Computed values

c-Si, Zr_i defect, net spin moment: 3 μB for charge +1, 2 μB for charge 0 by r2SCAN (remark: the spin is unsure; such barriers missed their lab check, and real ones can be far lower) -> Marcus barrier for conduction-band electron capture by the +1 charge state 0.15 eV, hole capture barrier Eb (classical, CCD, initial charge state q = 0) 1.09 eV, nonradiative hole capture barrier in the Marcus approximation, charge state 0 before capture 1.42 eV
the reaction Co(cyclo[CCHCHCHCH])(CO)2* → Co(CO)2* + cyclo[CCHCHCHCH]* on Co/Si-terminated CoSi(100) by r2SCAN+rVV10//rev-vdW-DF2 (remark: this method puts whole depositions too far uphill; the energy of spin polarization is rev-vdW-DF2's; the slab's lower magnetic state isn't used) -> ΔEr (each adsorbed species calculated separately) 0.19 eV
gas-phase ion-pair formation e⁻ + Co(MeCp)(CO)2 → Co(MeCp)(CO)⁻ + CO⁺ + e⁻ by PBE0-D3(BJ)//ωB97X-D3(BJ) (remark: not checked against measurements; the double hybrid and the other functionals disagree) -> reaction threshold energy from thermochemistry at 0 K 14.60 eV
perovskite GdScO3, (001) film at +3% biaxial strain, space group Cc, pseudocubic axes a ≤ b by PBEsol (remark: the same calculation in r2SCAN+rVV10 missed its lab check; r2SCAN+rVV10 missed a lab check of how strain shifts anatase's soft mode) -> soft phonon frequency for polarization along a 274 cm⁻¹, soft phonon frequency for polarization along b 274 cm⁻¹, soft-mode frequency ωs in the c direction 189 cm⁻¹, relative weight of the soft mode in the phonon part of the permittivity (E ∥ a) 0.29, relative contribution of the soft mode to the lattice dielectric constant along b 0.28, c-axis soft-mode contribution normalized to the c-axis ionic dielectric constant 0.16
Si0.5Ge0.5(100)-(2×1), with one Cl on each dimer atom, etch step (*Si)GeCl3 + HCl(g) → *SiH + GeCl4(g) (HCl breaking the last Ge-Si back bond; once the site has reacted with 2 Cl2), initial Ge site coordination: 3 Cl at 2.17/2.17/2.17 Å + 1 Si at 2.52 Å, A_cell = 1.22 nm² by r2SCAN+rVV10 (remark: includes the strain of a crowded layer; one random arrangement of the alloy) -> zero-point correction to the adsorption energy before reaction 0.03 eV, zero-point vibrational energy correction to the overall reaction energy, separated reactants to separated products 0.05 eV
elementary step cyclo[CH2CH2CH2CHCH]* ⟶ cyclo[CH2CH2CHCHCH]* + H* on the Ru/Si-terminated (110) facet of RuSi in the CsCl structure by optB88-vdW//rev-vdW-DF2 (remark: the same calculation in rev-vdW-DF2 missed its lab check) -> activation energy from the adsorbed reactant 1.05 eV, apparent activation energy relative to the gas-phase reactant 0.03 eV
Pca2₁ ZrO2 with 6.25% Al on cation sites and 3.12% F on anion sites, at zero stress, single quasirandom Zr30Al2O62F2 supercell without domain walls, tensor axes: 1 long axis, 3 along P (P = 0 in fluorite) by r2SCAN (remark: not checked against measurements) -> stiffness matrix element C11 299 GPa, stiffness matrix element C22 374 GPa, stiffness matrix element C33 380 GPa, stiffness matrix element C23 128 GPa, stiffness matrix element C13 88 GPa, stiffness matrix element C12 114 GPa
the reaction Mo(NH2)Br2* → MoBr2* + NH2* on Mo/N-terminated β-Mo2N(001) by harmonic transition-state theory on rev-vdW-DF2 (remark: this method missed its lab check on barriers) -> lg(k_fwd/s⁻¹) at 200 °C 7.1, lg(k_fwd/s⁻¹) at 300 °C 8.2, lg(k_fwd/s⁻¹) at 400 °C 8.9, log10 of the reverse rate constant in s⁻¹ at 300 °C, per site at unit coverages 8.4
rock-salt MgO supercell with 2 of its 16 Mg atoms replaced by Be, epitaxial (001) film, in-plane biaxial strain of -1%, single quasirandom supercell with P1 symmetry, a ≤ b in pseudocubic notation by PBEsol (remark: not checked against measurements) -> lattice parameter along the a axis 4.143 Å, unit-cell edge length b 4.157 Å, unit-cell dimension c 4.212 Å, cell volume per formula unit 18.13 Å^3, maximum deviation of the cell angles from 90° 0.5 deg
ferroelectric LiNbO3 (R3c), W_i defect by r2SCAN (remark: the spin is unsure; a lower state may be missing) -> number of unpaired electrons in the 0 charge state 0.0
AlH adsorbate on W(110) by RPBE//rev-vdW-DF2 (remark: the same calculation in rev-vdW-DF2 missed its lab check) -> E_f relative to Al(s) and H2(g) -0.73 eV
gaseous SbH2Br, name: bromodihydridoantimony by ωB97X-D3(BJ) -> distance from the antimony centre to a ligand hydrogen atom 1.702 Å, d(Sb–Br) 2.491 Å, Br–Sb–H angle 94 deg, angle H-Sb-H 91 deg
the gas-phase ion-pair formation e⁻ + ZnCl(OiPr) → ZnCl⁻ + OiPr⁺ (rearranged) + e⁻ by r2SCAN-D4//ωB97X-D3(BJ) (remark: not checked against measurements) -> reaction threshold energy from thermochemistry at 0 K 7.08 eV
gaseous VH2⁻, quintet, anion of: vanadium dihydride by r2SCAN-D4//ωB97X-D3(BJ) -> electronic energy of the triplet state with respect to the quintet state 0.54 eV
gas-phase dissociative ionization e⁻ + Hf(OtBu)4 → Hf(OtBu)3⁺ + OtBu + 2 e⁻ by r2SCAN-D4//ωB97X-D3(BJ) (remark: not checked against measurements) -> reaction threshold energy from thermochemistry at 0 K 10.63 eV
WH2⁻ formation by electron attachment to gas-phase W(O)H2 with loss of a neutral oxygen atom by r2SCAN-D4//ωB97X-D3(BJ) (remark: not checked against measurements) -> reaction threshold energy from thermochemistry at 0 K 6.94 eV
third transition state in the aqueous cleavage of the Si-Si bond of SiHF2-SiH3 (a cluster model of silicon) by HF2⁻, 3 further explicit waters, etchant at 1 mol/L, associative path; at this point: Si-Si breaks by B3LYP-D4/C-PCM -> Si(central)–Si(leaving) bond length 3.085 Å, imaginary frequency magnitude 134 cm⁻¹
C in place of one N atom 2.1 Å below the TiN(100) surface by rev-vdW-DF2 (remark: this method missed its lab check on pure metals) -> substitution energy (C taken from gaseous CH4 minus 2 H2, N returned to gaseous NH3 minus 3/2 H2) 1.78 eV, segregation energy relative to the equivalent site 4.3 Å below the surface (negative if this site is favored) -0.12 eV
beta-Si3N4, N vacancy, 1×10²⁰ cm⁻³ defects in charge state +1 on 6h N sites, electron-phonon scattering not included by r2SCAN + T-matrix and Boltzmann transport (remark: this method missed its lab check on dopants that give free carriers; the defect's scattering is probably a little low; this method makes the pure crystal's conductivity far too high; a lower structure may have been missed; this charge state may not be the stable one) -> mode-averaged phonon-defect scattering rate at ν = 2 THz 0.96 ns⁻¹, mode-averaged phonon-defect scattering rate at ν = 3 THz 9.1 ns⁻¹, mode-averaged phonon-defect scattering rate at ν = 4 THz 110 ns⁻¹, mode-averaged phonon-defect scattering rate at ν = 6 THz 110 ns⁻¹, mode-averaged phonon-defect scattering rate at ν = 8 THz 97 ns⁻¹, mode-averaged phonon-defect scattering rate at ν = 12 THz 110 ns⁻¹
Si-terminated HfSi(210) slab with CH3CH2CH3 adsorbed (bulk axes b < c < a) by rev-vdW-DF2 -> d_min(C–Hf), adsorbate C to surface Hf 2.86 Å, adsorbate C–C bond length 1.53 Å
wurtzite GaN, H_i-As_N complex, charge +1, atom: Ga with 2 N at 1.85 Å, 1 H at 1.89 Å and 1 As at 2.27 Å, 1.9 Å from the defect by HSE06 ΔSCF on r2SCAN geometries (remark: such values missed their lab check, which had only other elements) -> ΔEB(Ga 2p) relative to the perfect crystal 1.23 eV
the gas-phase ion-pair formation e⁻ + Ta(SH)4 → Ta(SH)3⁺ + SH⁻ + e⁻ by r2SCAN-D4//ωB97X-D3(BJ) (remark: not checked against measurements) -> reaction threshold energy from thermochemistry at 0 K 8.50 eV
α-AlF3(01-12) with a single AlF3 ad-unit, ligand transfer F* + BCl3 → Cl* + BFCl2, which hands Cl to the added Al atom (originally bonded to 5 F), periodic surface cell, 1.92 nm² in area by transition-state theory on ωB97M-V//r2SCAN+rVV10 (remark: r2SCAN+rVV10 missed its lab check on barriers; a higher saddle may lie on the way; much of the barrier may be the way back from a partly reacted state; the barrier may be largely the molecule's release from another site) -> log10(rate/s⁻¹) per free site, from the gas at 1 Torr and 150 °C -1.4, log10(rate/s⁻¹) per free site, from the gas at 1 Torr and 250 °C -0.9, log10(rate/s⁻¹) per free site, from the gas at 1 Torr and 350 °C -0.6, log10 of the surface reaction rate constant in s⁻¹ at 150 °C, from the adsorbed state -0.9, log10 of the surface reaction rate constant in s⁻¹ at 250 °C, from the adsorbed state 1.8, log10 of the surface reaction rate constant in s⁻¹ at 350 °C, from the adsorbed state 3.7
Mo at the (21-31) twin boundary in hcp Ru, 1.07 solute atoms per nm² by PBEsol (remark: the same calculation in r2SCAN missed its lab check) -> lowest segregation energy E_seg,min with respect to the most stable solute site in bulk Ru (negative if bound) -0.33 eV